Computed values

When the reaction P-O + H2O → P-OH + H-O of one molecule with one P-O bond in Si32P4O74 model of phosphosilicate glass with one phosphorus atom per eight silicon atoms (at one 1.56 Å bond picked for a low transition state, with the attacked P bonded to 4 O, and the leaving O to 1 P and 1 Si at an angle of 153° to the bond, in the product) is calculated with r²SCAN+rVV10 (remark: the glass is a bond-switching model), the Bader effective charge of the P being attacked is 3.77 e, the AIM charge on the departing oxygen atom is -1.51 e, the q_Bader(O of the molecule) is -1.45 e and the partial charge (Bader) on the transferred H is 0.68 e.